HSE06 ΔSCF on r2SCAN+rVV10 geometries run on Si(100)-(2×1), with one OH and one H on each dimer, and every OH on the same side of the row, S atom (in CH4O2S, which has no bond to the surface; bonded to 2 O and C) of reacted MeSO3H (split into CH4O2S (with no bond to the surface) and O (on Si)), coverage 0.85 per nm² (remark: its lab check passed, but had no case like this; other products may be lower) finished: core-level S 2p3/2 binding energy (from the vacuum level of the adsorbate-free surface, calibrated to one measured line) = 170.90 eV
r2SCAN on HSE06 geometries run on Si2N2O (disilicon dinitride oxide) in Cmc2_1, No. 36, point defect C_N, charge 0, spin 1/2, about C1 symmetry, nucleus: C with 3 Si at 1.80 to 1.81 Å, part of the defect and with the most spin (remark: in a test radical the isotropic part was over 25% off the all-electron value) finished: isotropic ¹³C hyperfine coupling a = 108 MHz, axial ¹³C hyperfine coupling b (A∥ = a + 2b) = 67.5 MHz
r²SCAN run on host Si-O bond close to the interface of an amorphous La2O3 film on amorphous SiO2, 2.7 Å into the amorphous SiO2 from interface 1, total charge 0, reaction: Si-O + H2 → Si-H + H-O (remark: one path at one site in one model; may include a change elsewhere in the stack; not checked against measurements) finished: forward barrier = 1.87 eV, reverse barrier = 1.77 eV, reaction energy (final less initial state) = 0.10 eV
RPBE on r2SCAN+rVV10 geometries run on isolated Pd atom on substrate-free 1H-WSe2 single layer with two side-by-side through-thickness Se divacancies (remark: not checked against measurements; leaving the opening costs more) finished: barrier to pass through the sheet from where it lands = 1.84 eV
PBE0-D3(BJ)/SMD//B3LYP-D4 run on oxidation of the SiGe model compound Ge(SiH3)(OH)2–H at the Ge–H bond with HO2⁻ in aqueous solution, 3 further explicit waters, etchant at 1 mol/L, one-step oxidation (remark: this method missed its lab check; ωB97M-V's barriers for Ge and SiGe are far above those from measured etch rates) finished: Gibbs energy barrier at 25 °C (largest rise from the reactants or any minimum reached first) = 86.4 kJ/mol, log10 of the Eyring rate per bond in s⁻¹ (25 °C, 1 mol/L of etchant) = -2.4
HSE06 on r2SCAN geometries run on amorphous Ga-Zn oxide (Ga:Zn = 1:5), Zn atom (neighbours O at 1.88, 1.88 and 1.99 Å; nearest metal Zn at 2.76 Å; 2.18 Å from the defect) at an O vacancy (charge +1; the missing O was bonded to 1 Ga and 3 Zn; nearest metals Ga at 1.7 Å, Zn at 1.9 Å, Zn at 2.2 Å, Zn at 2.7 Å and Zn at 3.3 Å) (remark: a learned potential made the glass; the structure isn't a minimum in HSE06; this form is never the stable one in HSE06) finished: net s spin on the atom (in its PAW sphere) = 0.003 electrons, net p spin on the atom (in its PAW sphere) = 0.010 electrons, net d spin on the atom (in its PAW sphere) = 0.009 electrons
r2SCAN+rVV10 run on monoclinic (P21/c) Hf0.5Zr0.5O2 with Ba on 3.12% of the cation sites and compensating vacancies on 1.56% of the O sites, clamped to the polar phase's (111) plane at 0% biaxial strain, in its own lowest orientation, one quasi-random Zr16Hf15BaO63 cell (remark: the monoclinic phase is strongly distorted) finished: volume per cation site = 35.62 Å³, mean in-plane stress (positive if tensile) = 2.8 GPa
HSE06 (partly with r2SCAN force constants) + T-matrix and Boltzmann transport run on 3C-carborundum in F-43m, No. 216, point defect Gd_Si, charge -1, no free-carrier scattering, 1e20 defects/cm³ (remark: the same calculation in r2SCAN missed its lab check on dopants that give free carriers; the defect's scattering is probably a little low; from a small supercell, whose images affect the defect strongly) finished: mean phonon-defect scattering rate (2 THz) = 5.4 ns⁻¹, mean phonon-defect scattering rate (3 THz) = 610 ns⁻¹, mean phonon-defect scattering rate (4 THz) = 180 ns⁻¹, mean phonon-defect scattering rate (6 THz) = 73 ns⁻¹, mean phonon-defect scattering rate (8 THz) = 100 ns⁻¹, mean phonon-defect scattering rate (12 THz) = 75 ns⁻¹
LAK on r2SCAN geometries run on amorphous InGaZnO4 of low density (5.24 g/cm³), Ga atom (bonded to 4 O; 3.77 Å from the defect) at interstitial H (charge +1; as a hydroxyl; nearest metals Zn at 2.6 Å, In at 2.6 Å, In at 2.7 Å, Zn at 2.9 Å and Zn at 3.1 Å) (remark: such values missed their lab check; a learned potential made the glass) finished: quadrupole coupling C_Q of ⁷¹Ga = 22.4 MHz
r²SCAN run on amorphous oxide with a metal composition of In:Ga:Zn = 4:1:1, In atom (bonded to 6 O; 3.75 Å from the defect) at an O vacancy (charge +2; the missing O was bonded to 3 In and 1 Ga; nearest metals In at 2.2 Å, In at 2.4 Å, Ga at 2.6 Å, In at 2.8 Å and In at 3.8 Å) (remark: not checked against measurements; a learned potential made the glass; without the cell's charged background, about 0.2 eV higher per unit of positive charge; with the core hole its sign may differ) finished: initial-state In 1s binding-energy shift (relative to its element's mean in the defect-free film) = -0.33 eV, initial-state In 1s binding-energy shift (relative to the same atom without the defect) = 0.09 eV
LAK on r2SCAN geometries run on 3C-SiC (F-43m) with Ge on 6.25% of the Si sites (3.0×10²¹ cm⁻³), periodic array of neutral dopants, at the undoped r2SCAN lattice, no spin-orbit coupling (remark: the same calculation in HSE06 missed its lab check) finished: calculated change in the band gap on doping (between the host-like band edges) = 0.020 eV
rev-vdW-DF2 run on an adlayer of MeCp on Hf/N-terminated HfN(100), 1.03 nm² cell finished: work function (1.0 per nm²) = 2.96 eV, mean Bader charge per adsorbate (1.0 per nm²) = -0.69 e, work function (1.9 per nm²) = 3.07 eV, mean Bader charge per adsorbate (1.9 per nm²) = -0.68 e
r²SCAN run on ZB gallium monoarsenide, point defect P_Ga, charge 0 (remark: such values missed their lab check, which had only other elements; metastable, as the same atoms form a lower defect; one k-point can split like atoms by about 0.3 eV) finished: initial-state Ga 2p binding-energy shift from the perfect crystal (mean over 3 atoms 3.6 Å from the defect's centre) = -0.02 eV, initial-state Ga 2p binding-energy shift from the perfect crystal (mean over 3 atoms 4.1 Å from the defect's centre) = 0.14 eV, initial-state Ga 2p binding-energy shift from the perfect crystal (mean over 3 atoms 4.5 Å from the defect's centre) = -0.24 eV
r2SCAN+rVV10 run on β-Si3N4(0001) surface terminated with 6.0 NH2 and 6.0 NH per nm², band of the C-H stretch of CH3 bonded to N (mixed with the symmetric C-H stretch of CH2 bonded to C and N; the 4th highest in wavenumber of 4 such; 2 modes per cell) at the reacting site after the step N-H* + Hf(NEtMe)4 → N-Hf(NEtMe)3* + HNEtMe, 1.5 nm² cell (remark: not checked against measurements; the product may have lower forms) finished: infrared intensity (per cell, field normal to the surface) = 1.1 km/mol
HSE06 ΔSCF on r2SCAN geometries run on amorphous In-Ga-Zn oxide (In:Ga:Zn = 2:1:1), In atom (with a share of the trapped electrons; neighbours O at 2.11, 2.20, 2.32 and 2.56 Å; nearest metal In at 2.90 Å; 4.99 Å from the defect) at an O vacancy holding one H (charge -1; as H on metal; the missing O was bonded to 3 In and 1 Zn; nearest metals Zn at 1.9 Å, In at 2.2 Å, In at 2.2 Å, In at 2.8 Å and Zn at 3.5 Å) (remark: not checked against measurements; a learned potential made the glass; it may ionize in a larger cell; metals trap two of the electrons, and in HSE06 such forms are almost never as stable as charge +1; without the cell's charged background, about 0.2 eV higher per unit of positive charge) finished: core-level In 3d binding-energy shift (relative to its element's mean in the defect-free film) = -0.39 eV
harmonic transition-state theory on optB88-vdW//rev-vdW-DF2 run on AlH(CH3)F* → AlH(CH3)* + F* on Al/Ir-terminated IrAl(110) (remark: the same calculation in rev-vdW-DF2 missed its lab check on barriers; a bond is so stretched that an adsorbate may be little more than its pieces; the saddle has no imaginary mode on a rigid slab) finished: log10 of the forward rate constant in s⁻¹ (200 °C) = 1.3, log10 of the forward rate constant in s⁻¹ (300 °C) = 3.4, log10 of the forward rate constant in s⁻¹ (400 °C) = 4.9, log10 of the backward rate constant in s⁻¹ (300 °C, per site at unit coverages) = 10.6
PBEsol on HSE06 geometries run on monoclinic hafnium(IV) oxide in P2_1/c, No. 14, point defect Mo_i, charge -1, spin 1/2, about C1 symmetry, nucleus: Mo with 5 O at 2.12 to 2.36 Å and 3 Hf at 2.53 to 2.82 Å, part of the defect and with the most spin (remark: transition-metal guests' couplings missed their lab check; the orbital term is left out, and may be large) finished: isotropic ⁹⁵Mo hyperfine coupling a = 40.6 MHz, axial ⁹⁵Mo hyperfine coupling b (A∥ = a + 2b) = 24.5 MHz
r2SCAN+rVV10 run on clean ruthenium (0001) surface, (1-ethyl-1,4-cyclohexadiene)(ethylbenzene)ruthenium adsorbed on a full inhibitor layer of pyridine (bound by pyridine → pyridine*; 2.5 per nm²), 1.57 nm² cell finished: shortest distance from the molecule's H to an inhibitor's N = 2.45 Å, height of the precursor's Ru above the undisturbed layer's top heavy atom = 3.8 Å, net Bader charge of the adsorbed molecule = 0.00 e
r2SCAN+rVV10 run on single gold adatom on suspended monolayer InSe without defects, at the transition state for passing through (remark: the spin state depends on the k-mesh) finished: Hirshfeld moment of Au = 0.17 μB, net spin moment = 1 μB
LAK on r2SCAN geometries run on amorphous In-Zn mixed oxide with a molar In-to-Zn ratio of 5:1, In atom (bonded to 6 O; 2.56 Å from the defect) at interstitial H (charge -1; as a hydroxyl; nearest metals In at 2.4 Å, In at 2.6 Å, In at 2.6 Å, In at 2.9 Å and In at 3.0 Å) (remark: such values missed their lab check, which had only other elements; a learned potential made the glass; it may ionize in a larger cell; metals trap two of the electrons, and in HSE06 such forms are almost never as stable as charge +1; includes a lasting rearrangement of the glass; the sign means little, as η is near 1) finished: quadrupole coupling C_Q of ¹¹⁵In = 171 MHz
a mean-field microkinetic model on r2SCAN+rVV10//rev-vdW-DF2 (worse than guessing on published processes) run on thermal ALD of Ir on Ir(111) from Ir(acac)3, then AlH3(N(CH3)3), doses: 10 Pa for 2 s then 100 Pa for 10 s, with 5 s purges, acac: acetylacetonate (remark: this model missed its lab check; the model has no sink for the precursor's carbon, so any that stays limits growth; no growth of Ir, with solid C favoured; that may be false, as this functional puts deposition too far uphill) finished: net Ir growth per cycle (100 °C) = 0.00 atoms/nm²
PBE0-D3(BJ) run on gas-phase reaction BMe2(OEt) → BMe2 + OEt (remark: not checked against measurements) finished: bond dissociation enthalpy at 298 K = 543.4 kJ/mol, reaction entropy at 298 K and 1 bar = 196 J/(mol K)
rev-vdW-DF2 run on the reaction Ti(NH2)F3* → Ti(HF)(NH)F2* on N/Ti-terminated TiN(100) finished: N-H distance in the transition state (breaking bond) = 2.70 Å, F-H distance in the transition state (forming bond) = 0.94 Å, magnitude of the transition state's imaginary frequency (rigid slab) = 223 cm-1, net Bader charge on the adsorbate in the transition state = -0.52 e, zero-point correction to the forward barrier = -0.12 eV
HSE06 on r2SCAN geometries run on amorphous In-Ga-Zn oxide (In:Ga:Zn = 1:1:4), H on metal at an O vacancy holding two H (charge +2) (remark: such values missed their lab check, which had only other elements; a learned potential made the glass) finished: size of the quadrupole coupling C_Q of ²H (mean over 4 sites) = 0.051 MHz, size of the quadrupole coupling C_Q of ²H (lowest of 4 sites) = 0.043 MHz, size of the quadrupole coupling C_Q of ²H (highest of 4 sites) = 0.062 MHz, scatter (1σ) of the size of the quadrupole coupling C_Q of ²H (over 4 sites) = 0.008 MHz
r²SCAN run on Mn segregated at the Σ5 (210)[001] symmetric tilt grain boundary in fcc Rh, substituting on the most open Rh site, one solute atom per 0.81 nm² (remark: this method missed its lab check) finished: segregation energy from a substitutional site in bulk Rh (negative if bound) = -0.10 eV
r2SCAN+rVV10 run on H-covered GaN(0001)-2×2 with N adatoms, reaction H(g) + H* → H2(g) (abstraction by a radical) at a surface N adatom, 1.05 nm² cell finished: Bader charge of the reacting N atom at the transition state = -1.18 e
harmonic transition-state theory on RPBE//rev-vdW-DF2 run on the reaction CH3CHC(O)CHCHCHCH* → CH2CHC(O)CHCHCHCH* + H* on Ni(111) (remark: close to its periodic image, so may depend on the cell's size) finished: log10 of the forward rate constant in s⁻¹ (200 °C) = 6.1, log10 of the forward rate constant in s⁻¹ (300 °C) = 7.2, log10 of the forward rate constant in s⁻¹ (400 °C) = 8.1, log10 of the backward rate constant in s⁻¹ (300 °C, per site at unit coverages) = 6.7
r2SCAN with half a core hole run on amorphous In-Zn mixed oxide with a molar In-to-Zn ratio of 1:3, O atom (neighbours Zn at 1.99 Å (which has 4 O), In at 2.06 Å (4 O), In at 2.18 Å (5 O), In at 2.44 Å (5 O); 2.7 Å from the defect) at an O vacancy (charge 0; the missing O was bonded to 2 In and 1 Zn; nearest metals Zn at 1.6 Å, In at 1.9 Å, In at 2.3 Å, Zn at 2.7 Å and Zn at 3.1 Å), 1 eV broadening, energy scale calibrated to ZnO's measured peak (remark: not checked against measurements; a learned potential made the glass; it may ionize in a larger cell) finished: peak cross-section of the O K-edge absorption (1st of 2 peaks) = 0.65 Mb, peak cross-section of the O K-edge absorption (2nd of 2 peaks) = 1.22 Mb
harmonic transition-state theory on rev-vdW-DF2 run on formation of surface-bound Al(Me-amd) and N(CH3)2 species from adsorbed Al(N(CH3)2)(Me-amd) on the Al/Co-terminated CoAl(110) facet, Me-amd: N,N'-dimethylacetamidinate (remark: this method missed its lab check on barriers) finished: log10 of the forward rate constant in s⁻¹ (200 °C) = 5.8, log10 of the forward rate constant in s⁻¹ (300 °C) = 7.0, log10 of the forward rate constant in s⁻¹ (400 °C) = 7.9, log10 of the backward rate constant in s⁻¹ (300 °C, per site at unit coverages) = 8.4
r2SCAN ΔSCF on HSE06 geometries run on SiO2/Si(110), Si atom (bonded to 3 O at 1.61 to 1.64 Å and 1 Si at 2.38 Å; 1.1 Å from the defect's centre; 4.1 Å into the amorphous SiO2 from the interface) at an O vacancy (charge 0; 4.7 Å into the amorphous SiO2 from the interface) in a stack (remark: atoms' shifts narrowly missed their lab check; one small model of the interface; the frozen core made Si's shifts 12% too large in test molecules; includes this model's interface dipole) finished: core-level Si 2p binding-energy shift (relative to the mean line inside the Si without the defect) = 3.13 eV
PBEsol ΔSCF on r2SCAN+rVV10 geometries run on bare MgO(100), surface Mg atom (bonded to H and 5 O; 0.1 Å above the adsorbate-free surface's top heavy atom; one of 3 alike) beside reacted trisilylamine (rearranged), coverage 0.71 per nm² (remark: its lab check passed, but had no case like this; its calibration, in a metal, may not carry over; other products may be lower) finished: core-level Mg 2p3/2 binding energy (from the vacuum level of the adsorbate-free surface, calibrated to one measured line) = 53.41 eV
PBE0-D3(BJ) run on gas-phase reaction Sb(tBu)3 → Sb(tBu)2 + tBu finished: bond dissociation enthalpy at 298 K = 182.7 kJ/mol, reaction entropy at 298 K and 1 bar = 224 J/(mol K)